Simulation summary

With BLYP+D3, we obtain for Ga4Sb3As [Cm] (-1% biaxial strain in the (001) plane) a volume per atom of 28.8 Å^3/atom.
With PET-OMat-S (machine-learned potential), we obtain for ScBi2FeO6 [R3] (+2.25% biaxial strain in the (0001) plane) (remark: not the ground state) an energy difference ΔE with respect to the unstrained lattice of 11.25 meV/atom and a mean in-plane stress (negative in compression) of 5.669 GPa.
Calculations on BaCaRuO4 [I4mm] with MACE-MPA-0 (machine-learned potential) yield a volume per atom of 14.4 Å^3/atom.
With PET-OMat-S (machine-learned potential), we obtain for Sr3Zr3In2N2 [P-4m2] (remark: without LO-TO splitting) a highest Γ-point phonon frequency of 501 cm-1.
Calculations on hcp Fe [P63/mmc] (+3% uniaxial strain along [11-20], other dimensions held) with PW91 (remark: doubtful) yield a N(E) within ~0.2 eV of EF of 1.333 states/eV per atom, a Fermi velocity averaged over the Fermi surface of 3.422 10⁵ m/s, an energy difference ΔE with respect to the unstrained lattice of 14.08 meV/atom and a σ (uniaxial, tension positive) of 14.02 GPa.
With PBE+U, we obtain for ScCu2InO4 [C2/m] a volume per atom of 13.9 Å^3/atom.
With SevenNet-0 (machine-learned potential), we obtain for Ni4MnAl3 [No. 229] a volume per atom of 12.1 Å^3/atom.
Calculations on PdPt [P4/mmm] (on the lattice of PdNi) with PET-OMat-S (machine-learned potential) yield a lowest q = 0 optical phonon frequency ν_opt (minus sign if imaginary) of 212.5 cm-1.
With GGA-PBE, we obtain for ordered IrNiSi0.5Ge1.5 [No. 6] an E_f of -0.35 eV per atom.
Calculations on K3Co2F9 [P63/mmc] with PBE+U yield a volume per atom of 15.4 Å^3/atom.
With LDA, we obtain for zinc-blende CdS [F-43m] a polycrystalline shear wave velocity of 1.879 km/s and a θD from the mean sound velocity of 220.3 K. In the lab, CdS (wurtzite, P63mc) shows a transverse speed of sound of 1.84 km/s and a Debye temperature of 220 K.
Calculations on a sheet of CaHBr with GGA-PBE yield an ionization potential (IP) of 7.31 eV.
With HSE06@PBE, we obtain for SnWO5 [No. 6] a calculated smallest direct gap of 2.697 eV.
Calculations on a sheet of ordered MoS1.5Se0.5 (strained +2% along both in-plane axes) with Stillinger-Weber (force field) yield an energy difference ΔE with respect to the unstrained lattice of 8.912 meV/atom and a mean in-plane stress (σxx + σyy)/2 (negative in compression) of 2.336 N/m.
Calculations on Mg4SnSiO8 [F-43m] with GGA-PBEsol yield an E_f of -2.54 eV per atom.
With HSEsol, we obtain for ordered AlAs0.75Sb0.25 [No. 38] a calculated smallest direct gap of 1.409 eV.
With rigid-ion Morse (force field), we obtain for ordered Ba0.5Sr0.5TiO3 [No. 123] (-2.4% (100) biaxial strain) an energy difference ΔE with respect to the unstrained lattice of 10.94 meV/atom and a mean in-plane stress (negative in compression) of -6.092 GPa.
Calculations on alpha-Ga2O3 [No. 167] (uniaxial strain ε = +2% along [0001]) with GLLB-SC yield a calculated band gap of 4.76 eV. In the lab, unstrained Ga2O3 (α, corundum, R-3c) shows a band gap of 5.1 eV.
Calculations on TiSiC2 [No. 156] with SevenNet-0 (machine-learned potential) yield a volume per atom of 11.7 Å^3/atom.
Calculations on InGa2Bi3 [P3m1] (+1.5% biaxial strain in the (10-10) plane) with GGA-PBE yield a N(E) within ~0.2 eV of EF of 0.145 states/eV per atom, an energy difference ΔE with respect to the unstrained lattice of 2.481 meV/atom and a mean in-plane stress (negative in compression) of 0.860 GPa.
Calculations on MoReS2Se2 [No. 187] (+1% (0001) biaxial strain) with r2SCAN+D3(BJ) yield a N(E) within ~0.2 eV of EF of 0.554 states/eV per atom, an energy difference ΔE with respect to the unstrained lattice of 2.001 meV/atom and a mean in-plane stress (negative in compression) of 1.498 GPa.
Calculations on HgZn3S2Se2 [Amm2] with PBE0@PBE yield a calculated band gap of 2.58 eV.
With GGA-PBEsol, we obtain for InB3N2P2 [No. 38] a density of 4.099 g/cc, a ⟨dNN⟩ of 1.693 Å, an a of 2.949 Å, a lattice parameter b of 8.547 Å, a cell length c of 7.625 Å and a mean bond length between the In site and its 2 nearest neighbours of 2.252 Å.
Calculations on SrZn4S5 [No. 166] with PET-OMAD-S (machine-learned potential) yield a volume per atom of 17.7 Å^3/atom.